## CrAsO4 in Pnma
OFR2 results
largest local spin magnetic moment μ_spin: 2.807 μ_B

## TaRu5Si4, (101) film, about 9 Å thick (on the ordered crystal's own axes), with Ir for the outermost Ru
r2SCAN-L results
DOS near EF (about ±0.2 eV): 0.372 states/eV per atom

## Ba3Pd2Ga2 in Immm, (100) surface, 4.3 Å film
WC results
E_vac − EF: 2.05 eV

## TaS2 in R-3m, Pt substituting for Ta, 12.5% Pt
rMS-RPBEl results
DOS near EF (about ±0.4 eV): 0.459 states/eV per atom

## rhombohedral Sr3InCrO6 in R-3c, Tl_{In}, 1 in 4
r²SCAN results
remark: not the ground state
net spin magnetisation per cell: 12 μ_B
largest local spin magnetic moment μ_spin: 2.543 μ_B

## Ce2Si7 in Cmmm, (110) surface, 11.4 Å film
GGA-PBEsol results
surface formation energy: 1.25 J/m2

## tetragonal UCoP2(100) slab in P4/nmm, 7.3 Å film
optB86b-vdW results
net spin moment: 0.27 μB per atom

## orthorhombic ZnGaNO in Pca21, As_{N}, 1 in 8
TASK results
computed widest DOS gap near the Fermi level EF: 2.091 eV
computed E_LUMO − E_HOMO: 2.091 eV

## cubic Nb3Sb2Te5 in I-43m, Pb_{Sb}, 1 in 8
optB86b-vdW results
remark: doubtful: it includes the strain energy of another functional's geometry
energy of substitution: 1.06 eV

## tetragonal Ni2GaSi(110) slab in P4/mmm, 7.9 Å film
r²SCAN results
mean NN distance: 2.367 Å
separation of the film's two opposite outermost atomic planes: 6.189 Å
closest atom–atom distance: 2.287 Å

## tetragonal ZrTi3N4 in I4/mmm
r2SCAN+rVV10 results
formation enthalpy: -1.97 eV/atom

## tetragonal RuSn2 in I4/mcm
PBEsol+SOC results
DOS near EF (about ±0.4 eV): 0.686 states/eV per atom

## monoclinic Hf2Ti2Se5Te3 in Pm
r²SCAN results
DOS near EF (about ±0.4 eV): 0.320 states/eV per atom

## hexagonal Mg3RuPd2Sn3 in P-62m
PET-MAD-S 1.6 (machine-learned potential) results
formation enthalpy: -0.45 eV/atom

## Rh2Ni3, (0001)-oriented film, about 10 Å thick ({111} on the underlying cubic axes), with Co for the outermost Ni
GGA-PBEsol results
mean NN distance: 2.532 Å
thickness d from the bottommost to the topmost atom: 8.299 Å
distance from a substituted site to the nearest host atom in the film: 2.519 Å

## Nb2Rh2InSb in I-42d, (110) surface, 6.5 Å film
WC results
remark: doubtful: it includes the strain energy of another functional's geometry
surface formation energy: 2.11 J/m2

## trigonal TaSi2 in P3112, Ti_{Si}, 1 in 18
DFT-LDA results
DOS near EF (about ±0.4 eV): 0.344 states/eV per atom

## SrTeF6 in C2/m, (010) surface, 9.5 Å film
HSE results
mean NN distance: 2.100 Å
separation of the film's two opposite outermost atomic planes: 9.172 Å
closest atom–atom distance: 1.900 Å

## CsNaHgS2 in C2/m, neutral Na interstitial, 30-atom cell, from the pure elements
r2SCAN+rVV10 results
E_f: 0.76 eV

## RuPtAl2 in P4/mmm, neutral Al-on-Ru antisite, 32-atom cell, from the pure elements
r²SCAN results
E_f: 2.32 eV

## cubic MgAgCuIn in F-43m
GGA-PBEsol results
bulk elastic modulus: 88 GPa

## rhombohedral Cd5HgSe6 in R3, Bi_{Se} (site 3 of 4), 1 in 12
r²SCAN results
unit-cell parameter a: 7.544 Å
length of lattice vector c: 21.66 Å
average distance from the impurity site to the 4 nearest atoms: 2.855 Å
ΔV/V (per-atom volumes): 2.360 %

## Hg3ZnS4 in Cm, (010) surface, 10.1 Å film
r2SCAN+rVV10 results
surface formation energy: 0.41 J/m2

## rhombohedral KNbO3 in R3m, Ga substituting for Nb, 1 in 9
r2SCAN+rVV10 results
net spin magnetisation per cell: 2 μ_B
largest local spin magnetic moment μ_spin: 0.108 μ_B

## monoclinic Ti2Se(110) slab in C2/m, 9.8 Å film
PET-OMat-S (machine-learned potential) results
surface formation energy: 1.30 J/m2

## 2H-MoSe2 in P63/mmc, Hf_{Mo}, 1 in 8
rVV10 results
energy of substitution: -0.53 eV

## rhombohedral In4Al3P7 in R3m, P_{Al}× (site 2 of 3), 42-atom cell, from the pure elements
HSE results
remark: doubtful: it includes the strain energy of another functional's geometry
E_f: 3.36 eV

## tetragonal CsZn4As3 in P4/mmm, Rb_{Cs}, 1 in 4
HSE results
remark: doubtful: it includes the strain energy of another functional's geometry
energy of substitution: 0.12 eV

## Nb2Ni in I4/mcm
HSE results
computed band-gap energy: 0.00 eV

## orthorhombic Pt3Ir2Co in Cmmm
r²SCAN results
net spin moment: 0.43 μB per atom

## orthorhombic Zr5SnGe2 in Fmmm, Zn_{Sn}, 1 in 4
r²SCAN results
unit-cell parameter a: 10.18 Å
cell length b: 10.18 Å
length of lattice vector c: 12.71 Å
average distance from the impurity site to the 10 nearest atoms: 2.989 Å
ΔV/V (per-atom volumes): -0.943 %

## ZrMoGe in Pnma
DFT-LDA results
remark: doubtful: it includes the strain energy of another functional's geometry
formation enthalpy: -0.63 eV/atom